Computed values

crystal, symmetry, theory, remark, lowest optical phonon at the zone centre (negative if imaginary) [cm⁻¹]
Fe1 Ir2 Zn1, "P4/mmm, #123", SOGGA, not the ground state, 99.37